Simulation summary

We ran r²SCAN+rVV10 on bis(tert-butylimido)bis(dimethylamido)molybdenum adsorbed on a full inhibitor layer of butylphosphonic acid (bound by BuPO3H2 + OH* → PC4H10O3* + H2O; 3.4 per nm²), less one molecule per cell, on amorphous SiO2 surface with an OH density of 4.1 nm⁻² (1.45 nm² cell) (remark: not checked against measurements; one patch of a glass that a learned potential made; the slab has a lower form) and found that its molecular adsorption energy (negative if bound) is -1.00 eV. When (cyclopentadienyl)trimethoxohafnium adsorbed on a full inhibitor layer of aniline (bound by aniline → C6H6N* + ½ H2; 2.0 per nm²), less one molecule per cell, on clean (110) surface of tungsten (1.48 nm² cell) is calculated with optB88-vdW//r²SCAN+rVV10 (remark: not checked against measurements), the molecular adsorption energy (negative if bound) is -2.69 eV.